{"compound": "low-cristobalite SiO2(101) (single-silanol coverage: 4.9 nm⁻²)", "system": "band of the symmetric C-H stretch of CH3 bonded to N (2 modes per cell) at the reacting site after the step O-H* + SiMe2(NMe2)2 → O-SiMe2(NMe2)* + HNMe2, 1.6 nm² cell", "method": "r2SCAN+rVV10", "remark": "such values missed their lab check in r2SCAN+rVV10; the product may have lower forms", "intensity-weighted band centre (harmonic) [cm^-1]": 2973, "anharmonic wavenumber estimated from a Morse potential [cm^-1]": 2847, "ν̃_harm with H replaced by ²H [cm^-1]": 2138}
{"compound": "amorphous In-Zn oxide (In:Zn = 1:1)", "system": "O atom (bonded to 3 In and 1 Zn; 2.82 Å from the defect) at an O vacancy (charge +2; the missing O was bonded to 2 In and 1 Zn; nearest metals In at 2.1 Å, Zn at 2.2 Å, In at 2.3 Å, Zn at 2.9 Å and In at 2.9 Å)", "method": "DFT-r2SCAN", "remark": "such values missed their lab check; a learned potential made the glass", "C_Q(¹⁷O) [MHz]": -2.28, "quadrupolar asymmetry parameter ηQ": 0.58}
{"compound": "gaseous BHEt", "system": "name: ethylhydridoboron", "method": "B2GP-PLYP-D3(BJ)//ωB97X-D3(BJ)", "adiabatic ionization energy [eV]": 6.81}
{"compound": "CH3Cl adsorbed on Al-terminated γ-TiAl(110)", "method": "detailed balance with unit sticking on optB88-vdW//rev-vdW-DF2", "remark": "the same calculation in rev-vdW-DF2 missed its lab check on binding energies", "log10 of the thermal desorption rate constant k_des in s⁻¹ at 200 °C": 11.1, "log10 of the thermal desorption rate constant k_des in s⁻¹ at 300 °C": 11.6, "log10 of the thermal desorption rate constant k_des in s⁻¹ at 400 °C": 11.9}
{"compound": "the gas-phase reaction SbH2Br → SbH2 + Br", "method": "a collision-limit estimate on r2SCAN-D4//PBE0-D3(BJ)", "remark": "not checked against measurements", "maximum possible log10 k∞ at 200 °C, k∞ in s⁻¹": -13.3, "maximum possible log10 k∞ at 300 °C, k∞ in s⁻¹": -8.2, "maximum possible log10 k∞ at 400 °C, k∞ in s⁻¹": -4.7}
{"compound": "non-crystalline In–Ga–Zn oxide with [In]:[Ga]:[Zn] = 1:3:6", "system": "O atom (bonded to 2 Ga and 1 Zn; 3.71 Å from the defect) at an O vacancy holding two H (charge +2; as one H on metal and a hydroxyl; the missing O was bonded to 1 Ga and 3 Zn; nearest metals Ga at 1.7 Å, Zn at 2.0 Å, Zn at 2.1 Å, Zn at 2.4 Å and Ga at 3.3 Å)", "method": "HSE06 on r2SCAN geometries", "remark": "such values missed their lab check; a learned potential made the glass; includes a lasting rearrangement of the glass", "C_Q(¹⁷O) [MHz]": 4.38}
{"compound": "decomposition of adsorbed COH to adsorbed OH and adsorbed atomic carbon on Al-terminated Al3Ti(110)", "method": "optB88-vdW//rev-vdW-DF2", "remark": "the same calculation in rev-vdW-DF2 missed its lab check", "forward barrier Ea,fwd, referenced to the adsorbed reactant [eV]": 0.33}
{"compound": "gaseous hafnium tetrabromide (HfBr4)", "system": "Hf atom (bonded to 4 Br), isolated molecule", "method": "PBEsol ΔSCF on r2SCAN+rVV10 geometries", "remark": "its lab check passed, but lacked some of these elements; its calibration, in a metal, may not carry over; less sure for a transition metal in a compound", "Hf 4f7/2 core-electron binding energy (CEBE) relative to vacuum after calibration to a single measured line [eV]": 23.50}
{"compound": "the gas-phase ion-pair formation e⁻ + iPrNH2 → NHiPr⁺ (rearranged) + H⁻ + e⁻", "system": "parent molecule: isopropylamine", "method": "ωB97M-V//ωB97X-D3(BJ)", "remark": "not checked against measurements", "thermochemical onset at 0 K [eV]": 8.24}
{"compound": "gas-phase reaction Hf(CH3)2Cp2 + cyclo[OSiH2OSiH2] → Hf(OSiH2OSiH2(cyclo[CHCHCHCHCH]))(CH3)2Cp", "system": "second reactant: a molecular model of a siloxane ring of two Si; surface modeled: silica", "method": "r2SCAN-D4//ωB97X-D3(BJ)", "remark": "not checked against measurements", "H(products) − H(reactants) at 298 K [kJ mol⁻¹]": -70.6}
{"compound": "clean GaAs(001)-β2(2×4)", "system": "reaction AsH3(g) → AsH2* + H* (dissociative adsorption) at the two atoms of one dimer (bare As and bare As), the dimer is a top one, 2.55 nm² cell", "method": "r2SCAN+rVV10", "remark": "not checked against measurements; the adsorbed state is at another site", "adsorption energy of the reactant before it reacts (negative values mean binding) [eV]": -0.68}
{"compound": "gaseous Cr(CO)6", "system": "name: hexacarbonylchromium", "method": "PBE0-D3(BJ)//ωB97X-D3(BJ)", "remark": "not checked against measurements", "adiabatic electron affinity (AEA) [eV]": 0.58, "anion VDE [eV]": 1.84}
{"compound": "amorphous Co80Si20", "system": "melt-quenched, begun with parallel moments, atoms at rest", "method": "PBEsol + Kubo-Greenwood", "remark": "this method missed its lab check on glasses; a learned potential made the glass", "residual resistivity of one spin channel alone (spin parallel to the starting moments) [μΩ cm]": 140, "residual resistivity of one spin channel alone (spin antiparallel to the starting moments) [μΩ cm]": 270}
{"compound": "RuCp2 adsorbed on Al-terminated RuAl(100)", "method": "rev-vdW-DF2", "remark": "this method missed its lab check on binding energies", "G_ads (harmonic), 10 Pa, 200 °C [eV]": 0.64, "G_ads (harmonic), 10 Pa, 300 °C [eV]": 0.88, "G_ads (harmonic), 10 Pa, 400 °C [eV]": 1.11}
{"compound": "bare Ru(0001)", "system": "C atom (in C14H17Ru; bonded to 3 H and C) of the adsorbed product of the step Ru(EtCp)2 → C14H17Ru* + H* (Ru(EtCp)2 dissociates at a C-H bond of an ethyl's CH3), coverage 0.99 per nm²", "method": "RPBE ΔSCF on r2SCAN+rVV10 geometries", "remark": "not checked against measurements; the product may have lower forms; the hole is probably overscreened in this small cell; a charge-transfer final state, so the main line may lie higher", "core-level C 1s binding-energy shift (relative to C bonded to 3 H and C in gaseous Ru(EtCp)2, after adding the adsorbate-free surface's work function) [eV]": 0.54}
{"compound": "(001) CuCl2", "system": "reaction Cu* + 2 Cl* + NH3(g) → Cu vacancy + CuCl2(NH3)(g) at a top Cu atom (originally bonded to 4 Cl), 1.67 nm² cell", "method": "RPBE//r2SCAN+rVV10", "remark": "not checked against measurements; a lower magnetic state may exist; its electronic state is in doubt", "ΔE_overall per atom removed [eV]": 0.41}